Calculated properties

PBEsol on rescaled r²SCAN geometries gives an unsupported 2.99-nm-thick nanosheet with (111) faces, made of cubic Al (space group Fm-3m) (conduction along [10-1] at 300 K, 13 atomic planes thick) (remark: not checked against measurements) a ballistic electrical conductance per unit transverse length of 44.4 G₀/nm, a ballistic conductance per unit cross-sectional area of 1.14 ×10¹⁵ S/m², a Sharvin conductance per unit area relative to the bulk value of 0.783 and a conductivity relative to bulk at the same constant relaxation time of 0.666.
PBEsol on rescaled r²SCAN geometries gives an unsupported 0.75-nm-thick nanosheet with (100) faces, made of cubic intermetallic RuAl (space group Pm-3m) (5 atomic layers thick, Al-terminated top and bottom, top side covered with 5.6 ordered H adatoms per nm², current in the [011] direction at 300 K) (remark: not checked against measurements) a ballistic electrical conductance per unit transverse length of 5.30 G₀/nm, a ballistic conductance per unit cross-sectional area of 0.552 ×10¹⁵ S/m², a Sharvin conductance per unit area relative to the bulk value of 0.403, a conductivity relative to bulk at the same constant relaxation time of 0.376 and a ballistic conductance normalised by that of the bare film for the same transport direction of 1.14.
PBEsol on rescaled r²SCAN geometries gives a free-standing 0.52 nm thick (100) film of NbAs (space group I41md) (3 atomic layers, 300 K, current along [010]) (remark: not checked against measurements) a ballistic conductance per unit width at E − EF = -0.2 eV of 3.90 G₀/nm, a ballistic conductance per unit width at E − EF = -0.1 eV of 3.58 G₀/nm, a ballistic conductance per unit width at E − EF = +0.1 eV of 2.77 G₀/nm and a ballistic conductance per unit width at E − EF = +0.2 eV of 3.00 G₀/nm.
PBEsol on rescaled r²SCAN geometries predicts that an unsupported 1.19-nm-thick nanosheet with (10-10) faces, made of hexagonal Os (space group P63/mmc) (10 atomic layers thick, both Os surface layers 0.79 Å above the subsurface layer as cut, current in the [1-210] direction at 300 K) (remark: not checked against measurements; functionals differ widely on its moments) has a ballistic conductance per unit width at E − EF = -0.2 eV of 18.6 G₀/nm, a ballistic conductance per unit width at E − EF = -0.1 eV of 20.1 G₀/nm, a ballistic conductance per unit width at E − EF = +0.1 eV of 19.4 G₀/nm and a ballistic conductance per unit width at E − EF = +0.2 eV of 19.9 G₀/nm.
PBEsol on rescaled r²SCAN geometries gives an unsupported 1.84-nm-thick nanosheet with (010) faces, made of orthorhombic nickel silicide NiSi (space group Pnma) (conduction along [100] at 300 K, 11 atomic planes thick) (remark: not checked against measurements) a ballistic conductance per unit width at E − EF = -0.2 eV of 12.8 G₀/nm, a ballistic conductance per unit width at E − EF = -0.1 eV of 13.3 G₀/nm, a ballistic conductance per unit width at E − EF = +0.1 eV of 14.3 G₀/nm and a ballistic conductance per unit width at E − EF = +0.2 eV of 14.0 G₀/nm.
RPBE on rescaled r²SCAN geometries gives an unsupported 1.84-nm-thick nanosheet with (111) faces, made of cubic cobalt silicide CoSi2 (space group Fm-3m) ([1-21] transport at 300 K, 18 atomic layers, two Si-terminated surfaces with an as-cut outer Si–Co interlayer distance of 0.77 Å) (remark: not checked against measurements) a ballistic electrical conductance per unit transverse length of 19.1 G₀/nm, a ballistic conductance per unit cross-sectional area of 0.795 ×10¹⁵ S/m², a Sharvin conductance per unit area relative to the bulk value of 0.997 and a conductivity relative to bulk at the same constant relaxation time of 0.759.
r²SCAN on rescaled PBEsol geometries predicts that an unsupported 0.73-nm-thick nanosheet with (111) faces, made of cubic intermetallic CoAl (space group Pm-3m) (9-atomic-layer slab, Al termination on both surfaces, 300 K, current ∥ [1-21]) (remark: not checked against measurements) has a ballistic electrical conductance per unit transverse length of 6.92 G₀/nm, a ballistic conductance per unit cross-sectional area of 0.731 ×10¹⁵ S/m², a Sharvin conductance per unit area relative to the bulk value of 1.89 and a conductivity relative to bulk at the same constant relaxation time of 1.50.
r2SCAN meta-GGA gives an unsupported 0.64-nm-thick nanosheet with (100) faces, made of cubic titanium nitride TiN (space group Fm-3m) (slab of 3 atomic layers, ordered O adlayer (5.6 atoms/nm²) on the top surface, 300 K, transport along [001]) (remark: not checked against measurements; partly reconstructed from the ideal cut) a ballistic electrical conductance per unit transverse length of 5.93 G₀/nm, a ballistic conductance per unit cross-sectional area of 0.724 ×10¹⁵ S/m², a Sharvin conductance per unit area relative to the bulk value of 0.643, a conductivity relative to bulk at the same constant relaxation time of 0.502 and a ballistic conductance normalised by that of the bare film for the same transport direction of 0.676.
PBEsol on rescaled r²SCAN geometries predicts that a free-standing 1.13 nm thick (110) film of MoSi2 (space group I4/mmm) (5 atomic layers, with 5.6 H atoms/nm² adsorbed in an ordered layer on the top face, 300 K, current along [1-10]) (remark: not checked against measurements) has a ballistic electrical conductance per unit transverse length of 4.76 G₀/nm, a ballistic conductance per unit cross-sectional area of 0.326 ×10¹⁵ S/m², a Sharvin conductance per unit area relative to the bulk value of 2.68, a conductivity relative to bulk at the same constant relaxation time of 2.03 and a ballistic conductance normalised by that of the bare film for the same transport direction of 0.802.
RPBE on rescaled r²SCAN geometries gives a free-standing 0.64 nm thick (0001) film of Ru (space group P63/mmc) (3 atomic layers, with 7.9 N atoms/nm² adsorbed in an ordered layer on the top face, 300 K, current along [1-100]) (remark: not checked against measurements) a ballistic conductance per unit width at E − EF = -0.2 eV of 11.3 G₀/nm, a ballistic conductance per unit width at E − EF = -0.1 eV of 12.5 G₀/nm, a ballistic conductance per unit width at E − EF = +0.1 eV of 11.9 G₀/nm and a ballistic conductance per unit width at E − EF = +0.2 eV of 11.6 G₀/nm.
PBEsol on rescaled r²SCAN geometries gives a free-standing 1.4 nm thick (110) film of Ta (space group Im-3m) (6 atomic layers, 300 K, current along [1-1-1]) (remark: not checked against measurements) a ballistic electrical conductance per unit transverse length of 24.4 G₀/nm, a ballistic conductance per unit cross-sectional area of 1.36 ×10¹⁵ S/m², a Sharvin conductance per unit area relative to the bulk value of 0.755 and a conductivity relative to bulk at the same constant relaxation time of 0.591.
r2SCAN meta-GGA gives a free-standing 1.82 nm thick (110) film of NiAl (space group Pm-3m) (9 atomic layers, 300 K, current along [001]) (remark: not checked against measurements) a ballistic electrical conductance per unit transverse length of 22.9 G₀/nm, a ballistic conductance per unit cross-sectional area of 0.976 ×10¹⁵ S/m², a Sharvin conductance per unit area relative to the bulk value of 0.988 and a conductivity relative to bulk at the same constant relaxation time of 0.828.
r2SCAN meta-GGA gives an unsupported 2.9-nm-thick nanosheet with (110) faces, made of cubic Mo (space group Im-3m) (conduction along [1-1-1] at 300 K, 13 atomic planes thick) (remark: not checked against measurements) a ballistic electrical conductance per unit transverse length of 46.4 G₀/nm, a ballistic conductance per unit cross-sectional area of 1.24 ×10¹⁵ S/m², a Sharvin conductance per unit area relative to the bulk value of 1.03 and a conductivity relative to bulk at the same constant relaxation time of 0.903.
RPBE on rescaled r²SCAN geometries gives an unsupported 0.47-nm-thick nanosheet with (111) faces, made of cubic intermetallic Al3Sc (space group Pm-3m) (conduction along [1-21] at 300 K, 2 atomic planes thick) (remark: not checked against measurements) a ballistic conductance per unit width at E − EF = -0.2 eV of 5.76 G₀/nm, a ballistic conductance per unit width at E − EF = -0.1 eV of 5.71 G₀/nm, a ballistic conductance per unit width at E − EF = +0.1 eV of 4.88 G₀/nm and a ballistic conductance per unit width at E − EF = +0.2 eV of 4.62 G₀/nm.
r2SCAN meta-GGA gives a free-standing 0.62 nm thick (111) film of Cu (space group Fm-3m) (3 atomic layers, with 9 F atoms/nm² adsorbed in an ordered layer on the top face, 300 K, current along [10-1]) (remark: not checked against measurements) a ballistic conductance per unit width at E − EF = -0.2 eV of 6.07 G₀/nm, a ballistic conductance per unit width at E − EF = -0.1 eV of 6.17 G₀/nm, a ballistic conductance per unit width at E − EF = +0.1 eV of 6.24 G₀/nm and a ballistic conductance per unit width at E − EF = +0.2 eV of 6.23 G₀/nm.
PBEsol + non-self-consistent spin-orbit coupling on rescaled r²SCAN geometries gives a free-standing 0.99 nm thick (001) film of Ru2Si (space group Pnma) (16 atomic layers, both faces Si-terminated and cut 0.24 Å above the next Ru layer, 300 K, current along [010]) (remark: not checked against measurements) a ballistic conductance per unit width at E − EF = -0.2 eV of 9.55 G₀/nm, a ballistic conductance per unit width at E − EF = -0.1 eV of 9.91 G₀/nm, a ballistic conductance per unit width at E − EF = +0.1 eV of 8.43 G₀/nm and a ballistic conductance per unit width at E − EF = +0.2 eV of 9.41 G₀/nm.
PBEsol on rescaled r²SCAN geometries gives an unsupported 0.57-nm-thick nanosheet with (110) faces, made of tetragonal intermetallic CuAl2 (space group I4/mcm) (5 atomic planes thick, aluminum outermost on each side, initially 1.35 Å from the aluminum plane beneath, conduction along [1-1-1] at 300 K) (remark: not checked against measurements) a ballistic conductance per unit width at E − EF = -0.2 eV of 6.95 G₀/nm, a ballistic conductance per unit width at E − EF = -0.1 eV of 7.31 G₀/nm, a ballistic conductance per unit width at E − EF = +0.1 eV of 7.55 G₀/nm and a ballistic conductance per unit width at E − EF = +0.2 eV of 6.96 G₀/nm.
PBEsol on rescaled r²SCAN geometries gives an unsupported 1.16-nm-thick nanosheet with (100) faces, made of tetragonal tantalum phosphide TaP (space group I41md) (conduction along [001] at 300 K, 7 atomic planes thick) (remark: not checked against measurements) a ballistic conductance per unit width at E − EF = -0.2 eV of 2.95 G₀/nm, a ballistic conductance per unit width at E − EF = -0.1 eV of 2.21 G₀/nm, a ballistic conductance per unit width at E − EF = +0.1 eV of 1.70 G₀/nm and a ballistic conductance per unit width at E − EF = +0.2 eV of 2.23 G₀/nm.
PBEsol on rescaled r²SCAN geometries gives an unsupported 1.03-nm-thick nanosheet with (110) faces, made of cubic intermetallic PtAl (space group P213) (18-atomic-layer slab, Al-terminated on both sides, unrelaxed spacing of 0.65 Å to the subsurface Al/Pt layer, T = 300 K, transport along [001]) (remark: not checked against measurements) a ballistic electrical conductance per unit transverse length of 5.09 G₀/nm, a ballistic conductance per unit cross-sectional area of 0.382 ×10¹⁵ S/m², a Sharvin conductance per unit area relative to the bulk value of 1.83 and a conductivity relative to bulk at the same constant relaxation time of 1.43.
RPBE on rescaled r²SCAN geometries predicts that a free-standing 3.11 nm thick (111) film of Ir (space group Fm-3m) (14 atomic layers, with 7.8 O atoms/nm² adsorbed in an ordered layer on the top face, 300 K, current along [10-1]) (remark: not checked against measurements) has a ballistic conductance per unit width at E − EF = -0.2 eV of 56.9 G₀/nm, a ballistic conductance per unit width at E − EF = -0.1 eV of 56.8 G₀/nm, a ballistic conductance per unit width at E − EF = +0.1 eV of 56.2 G₀/nm and a ballistic conductance per unit width at E − EF = +0.2 eV of 55.4 G₀/nm.
PBEsol on rescaled r²SCAN geometries gives an unsupported 0.62-nm-thick nanosheet with (010) faces, made of orthorhombic titanium silicide TiSi2 (space group Fddd) (j ∥ [10-1], 300 K, a < b < c setting, 9 layers of atoms, top and bottom cleaved 0.72 Å beyond the next Ti layer to expose Si, top covered with an ordered array of 4.9 Cl adatoms per nm²) (remark: not checked against measurements) a ballistic conductance per unit width at E − EF = -0.2 eV of 3.18 G₀/nm, a ballistic conductance per unit width at E − EF = -0.1 eV of 2.82 G₀/nm, a ballistic conductance per unit width at E − EF = +0.1 eV of 3.11 G₀/nm and a ballistic conductance per unit width at E − EF = +0.2 eV of 3.67 G₀/nm.
RPBE on rescaled r²SCAN geometries predicts that an unsupported 0.73-nm-thick nanosheet with (111) faces, made of cubic W (space group Im-3m) (conduction along [10-1] at 300 K, 8 atomic planes thick) (remark: not checked against measurements; functionals differ widely on its moments) has a ballistic conductance per unit width at E − EF = -0.2 eV of 4.55 G₀/nm, a ballistic conductance per unit width at E − EF = -0.1 eV of 5.35 G₀/nm, a ballistic conductance per unit width at E − EF = +0.1 eV of 6.45 G₀/nm and a ballistic conductance per unit width at E − EF = +0.2 eV of 5.30 G₀/nm.
RPBE on rescaled r²SCAN geometries predicts that an unsupported 1.21-nm-thick nanosheet with (100) faces, made of tetragonal tantalum arsenide TaAs (space group I41md) (conduction along [010] at 300 K, 7 atomic planes thick) (remark: not checked against measurements; functionals differ widely on its moments) has a ballistic conductance per unit width at E − EF = -0.2 eV of 3.58 G₀/nm, a ballistic conductance per unit width at E − EF = -0.1 eV of 3.31 G₀/nm, a ballistic conductance per unit width at E − EF = +0.1 eV of 2.41 G₀/nm and a ballistic conductance per unit width at E − EF = +0.2 eV of 2.68 G₀/nm.
PBEsol on rescaled r²SCAN geometries gives an unsupported 1.06-nm-thick nanosheet with (110) faces, made of cubic intermetallic IrAl (space group Pm-3m) (conduction along [1-10] at 300 K, 5 atomic planes thick) (remark: not checked against measurements) a ballistic electrical conductance per unit transverse length of 7.47 G₀/nm, a ballistic conductance per unit cross-sectional area of 0.548 ×10¹⁵ S/m², a Sharvin conductance per unit area relative to the bulk value of 1.71 and a conductivity relative to bulk at the same constant relaxation time of 1.43.